First-principles data

Formula  Space group  Case  Theory  Remark  Result
rhombohedral ordered Hf0.75Zr2.25O  #155  -  r2SCAN  -  ρ 8.30 g cm⁻³; decomposition energy ΔEd (compound minus competing phases) 4 meV per atom; crystal binding energy relative to isolated atoms 6.61 eV per atom; electronic density of states at the Fermi level N(EF) 0.35 per eV per atom
monoclinic Cu3AsSeS3  #8  -  r2SCAN  -  shear modulus G 33 GPa; modulus of elasticity 86 GPa
tetragonal Pr8CoV3O32As4  #82  -  r2SCAN  -  formation energy -2.7 eV per atom
tetragonal V2LaBa2O7  #139  -  r2SCAN  -  formation energy -3.1 eV per atom
monoclinic Sc3SbTe3  #10  -  r²SCAN+rVV10  -  total magnetic moment per atom 0.0 μB/atom
orthorhombic In5Rh6Ta  #65  -  r2SCAN  -  ρ 11.59 g cm⁻³; decomposition energy ΔEd (compound minus competing phases) 4 meV per atom; crystal binding energy relative to isolated atoms 4.92 eV per atom; electronic density of states at the Fermi level N(EF) 0.35 per eV per atom
monoclinic Al3SbBr6  #4  -  r²SCAN+rVV10  -  bulk modulus K 11 GPa
Zr2CuBi3  P-4m2  -  r2SCAN  -  volume per atom 24 Å³ per atom
triclinic Mo6LiNa3Se8  #2  -  r2SCAN  -  ρ 5.87 g cm⁻³; decomposition energy ΔEd (compound minus competing phases) -7 meV per atom; crystal binding energy relative to isolated atoms 4.14 eV per atom
Y2AcSe4  Cmcm  -  r2SCAN  -  total magnetic moment per atom 0.0 μB/atom
monoclinic Ti4ScN4  #12  -  PBEsol  -  bulk modulus K 226 GPa
rhombohedral GaSiSe  #166  -  r²SCAN+rVV10  -  ρ 4.22 g cm⁻³; decomposition energy ΔEd (compound minus competing phases) 4 meV per atom; crystal binding energy relative to isolated atoms 3.96 eV per atom
tetragonal Sn5PbPd3  #129  (100) surface plane  r2SCAN  -  surface energy 0.6 J/m²
orthorhombic ZrCuCsSe2S  #63  -  r2SCAN  -  electronic part of the relative permittivity at the r²SCAN level 7.95
orthorhombic RhPt2Si  #63  -  r2SCAN  -  formation energy -0.6 eV per atom
monoclinic UMg2N3  #12  -  r2SCAN  -  formation energy -1.3 eV per atom
monoclinic WTl2O6  #13  -  r²SCAN+U  -  total magnetic moment per atom 0.0 μB/atom
rhombohedral WSn3O6  #166  -  r2SCAN  -  ρ 4.91 g cm⁻³; decomposition energy ΔEd (compound minus competing phases) 145 meV per atom; crystal binding energy relative to isolated atoms 5.11 eV per atom
orthorhombic ordered Ga0.5Al0.5N  #26  -  r2SCAN  -  shear modulus G 122 GPa; modulus of elasticity 306 GPa
monoclinic IrScY2O6  #14  Ca(Y)  the study of a defect (r²SCAN, against HSE06's band edges, with one trapped carrier's self-interaction removed)  -  defect formation enthalpy at mid-gap EF under the growth conditions most favourable to the defect -1.18 eV
triclinic Mg2FeRuP4O14  #2  -  r²SCAN+rVV10  -  formation energy -2.3 eV per atom
MgO (magnesium monoxide)  -  -  HSE06 with spin-orbit coupling where it matters, at 300 K  -  conduction-band DOS effective mass from HSE06 0.36 m_0
AcPdIn  P-62m  -  PBEsol  -  bulk modulus K 76 GPa
orthorhombic Zn3Y2  #63  -  r2SCAN  the magnetic order is undecided  maximum on-site magnetic moment 0.16 Bohr magnetons; magnetisation μ0M 0.05 T; magnitude of the spin polarization at the Fermi level 21 %; energy advantage of parallel spin alignment over the best alternative arrangement 3 meV per magnetic atom
monoclinic InCd2LiS4  #10  -  HSE06+D3  -  volume per atom 22 Å³ per atom
cubic Ti7Mn2N9  #225  -  r2SCAN  -  formation energy -1.6 eV per atom
hexagonal TaTiCN  #186  (10-13) surface plane  r2SCAN  -  surface energy 2.7 J/m²
trigonal ZrZnSe3  #164  -  HSE06  -  calculated direct band gap 1.77 eV; calculated band gap including spin-orbit coupling 1.16 eV
tetragonal ReV2  #139  (105) surface plane  r2SCAN  -  surface energy 3.5 J/m²
trigonal Zn2CuHoO4  #164  -  HSE06  4f moments left out  total magnetic moment per atom 0.0 μB/atom
monoclinic Sc3SbSe6  #12  -  HSE06 with spin-orbit coupling  -  HSE06 direct–fundamental gap difference including SOC 0.22 eV; spin–orbit lowering of the HSE06 gap Eg 0.07 eV
triclinic LiNaSi10O21  #2  -  r²SCAN+rVV10  -  bulk modulus K 39 GPa